Computed values

DFT (r2SCAN) predicts that Sr2CaPt7Al2 (space group R-3m) has a quadrupole coupling size (Ca) of 1.87 MHz, a highest NQR line (Ca) of 0.401 MHz, a field gradient Vzz (Al) of -3.06 ×10²¹ V/m², a field gradient's asymmetry (Al) of 0.00, a quadrupole coupling size (Al) of 10.9 MHz and a highest NQR line (Al) of 3.26 MHz.
DFT (r2SCAN) gives Zr2GeSiSe2 (space group P-4m2) a quadrupole coupling size (Ge) of 62.1 MHz, a highest NQR line (Ge) of 10.4 MHz, a field gradient Vzz (Si) of -5.81 ×10²¹ V/m², a field gradient's asymmetry (Si) of 0.00, a field gradient Vzz (Se) of -3.04 ×10²¹ V/m² and a field gradient's asymmetry (Se) of 0.14.